Simulation summary

HSE06 on r²SCAN geometries predicts that an In atom (bonded to 5 O and 1 H; to 5 O without the defect; 2.08 Å from the defect) at an O vacancy holding two H (charge 0; as two H on metals; the missing O was bonded to 2 Ga and 1 Zn; nearest metals Ga at 1.6 Å, Ga at 2.1 Å, Zn at 2.1 Å, Ga at 3.2 Å and In at 3.5 Å) in amorphous phase of In-Ga-Zn-O with 10:1:1 cation stoichiometry (remark: such values missed their lab check, which had only other elements; a learned potential made the glass; includes a lasting rearrangement of the glass) has a QCC C_Q for In-115 of -241 MHz.
RPBE//r²SCAN+rVV10 predicts that the reaction 1/2 F2(g) → F(surface) on bare Rh(111) following fluorine adsorption, 24.1 × 10¹⁴ cm⁻² F added (cell area 0.75 nm²) (remark: r2SCAN+rVV10 missed its lab check; a rebuilt layer, which a real surface needn't reach; r2SCAN+rVV10's magnetism here may be an artefact) has a coverage-averaged reaction energy, 0 → this coverage of -1.86 eV and a ΔEr averaged over the coverage interval starting at 16.1 nm⁻² and ending at this coverage of -1.89 eV.
optB86b-vdW on r²SCAN geometries gives vacancy-mediated magnesium diffusion in hexagonal V2AlC (P6_3/mmc) (substituting for Al, as a complex with a vacant Al site) (remark: not checked against measurements) a solute–vacancy binding enthalpy at 0 K (positive when the pair is bound) of -0.04 eV.
r²SCAN+rVV10 on rescaled rev-vdW-DF2 geometries gives subsurface N_i in Ti(0001) (N in its lowest-energy position at depths up to 2.15 Å, 1.9 atoms nm⁻²) (remark: the same calculation in rev-vdW-DF2 missed its lab check on pure metals; magnetic, but relaxed without spin) an E_abs = E(host + N) − E(host) − [E(NH3, gas) − 3/2 E(H2, gas)] of -2.93 eV and a ΔE vs. N(ads) of -0.52 eV.
PBEsol on HSE06 geometries predicts that a silicon–silicon defect pair (Si_Hf–Si_Hf) in zircon-type HfSiO4 (charge -1, spin 1/2, about C1 symmetry, nucleus: O with 2 Si at 1.66 to 1.68 Å and 1 Hf at 2.51 Å, 2.9 Å from the atom with the most spin) (remark: this charge is never the stable one) has an isotropic part of the ¹⁷O hyperfine tensor of -43.8 MHz, a ¹⁷O anisotropic hfi parameter (A∥ − a)/2 of -5.28 MHz, an electric quadrupole interaction constant eQV_zz/h of O-17 of -4.33 MHz and a net unpaired spin inside the atomic Voronoi polyhedron of 0.051 electrons.
r²SCAN+rVV10//rev-vdW-DF2 gives CH3OH(ads) → CH2OH(ads) + H(ads) on Ir(111) at a CO precoverage of 3.9 nm⁻² (A = 1.03 nm²) (remark: the same calculation in rev-vdW-DF2 missed its lab check on clean surfaces' barriers) a barrier height from the adsorbed reactant to the transition state of 0.83 eV, a reverse activation energy relative to the separately adsorbed products of 0.98 eV and a transition-state energy relative to that on the clean surface, both referenced to the gas phase of 0.18 eV.
r²SCAN+rVV10 predicts that the reaction GeH3SiH3(g) + H* → GeH3* + SiH4(g) (exchange with a surface group; the molecule's Ge atom gives one of its own H atoms to the leaving group, and takes the surface's) at a surface Si atom on Si(111) with hydrogen termination (simulation cell of area 1.15 nm²) (remark: not checked against measurements) has an energy barrier relative to the adsorbed reactants of 1.46 eV, a saddle-point energy relative to the reactant asymptote of 1.25 eV, a reverse energy barrier from the product state before desorption of 1.71 eV and an overall activation energy (maximum energy increase from any state to any later state, including desorption) of 1.46 eV.
HSE06 on r²SCAN geometries predicts that an O atom (bonded to 3 In at 2.12 to 2.18 Å) in amorphous InZnO_x (In/Zn = 2/1) (quenched, defect-free, sample ID 5) (remark: such values missed their lab check; a learned potential made the glass) has a ¹⁷O NMR quadrupolar coupling parameter C_Q of 3.20 MHz.
r2SCAN predicts that an In atom (bonded to 4 O; to 5 O without the defect; 3.16 Å from the defect) at interstitial H (charge -1; as H on metal; nearest metals In at 1.9 Å, In at 2.7 Å, In at 2.9 Å, In at 3.1 Å and In at 3.2 Å) in In2O3 in the amorphous phase (remark: such values missed their lab check, which had only other elements; a learned potential made the glass; usually not the lowest form at this charge) has a QCC C_Q for In-115 of -328 MHz and an asymmetry ηQ of the quadrupole coupling tensor of 0.89.
PW6B95-D3(BJ)//ωB97X-D3(BJ) predicts that gaseous Mo(OH)3Cl (remark: the singlet is spin-contaminated, so the true gap may be twice this) has a singlet–triplet gap (ES − ET) of 35.1 kJ/mol.
a mean-field microkinetic model on RPBE//rev-vdW-DF2 (worse than guessing on published processes) predicts that thermal ALD of NiAl on Al-terminated NiAl(100) using Ni(allyl)Cp followed by AlH(CH3)2 (doses: 10 Pa for 2 s then 100 Pa for 10 s, with 5 s purges) (remark: this model missed its lab check; growth from the precursor alone may be false; the precursor already loosens a ligand as it lands; the model has no sink for the precursor's carbon, so any that stays limits growth; saturation is unsure, as dense layers rebuild the surface; the cycles deposit an excess of the co-reactant's metal, with solid C favoured; the co-reactant alone keeps depositing its own metal; not yet steady) has a net Al GPC at 300 °C of 2200 atoms/nm² and a net Ni GPC at 300 °C of 0.00 atoms/nm².
RPBE//r²SCAN+rVV10 predicts that the etch step (*N)(*O)2SiF + HCl(g) → (*N)(*O)SiClF + *OH (HCl breaking the Si-O back bond) on amorphous Si2N2O terminated with 1.7 NH2, 3.4 OH and 3.4 NH groups per nm² (Si bound before reaction to one F (1.59 Å), two O (1.62 and 1.62 Å) and one N (1.70 Å), of which the 1.62 Å bond breaks, 1.18 nm² in-plane cell) (remark: not checked against measurements; its edge-sharing tetrahedra may be unusually reactive; one patch of a glass that a learned potential made; one site of one small amorphous model; the surface is metastable, as it has a lower form) has a reaction energy ΔEr (product relative to isolated reactants) of 0.63 eV.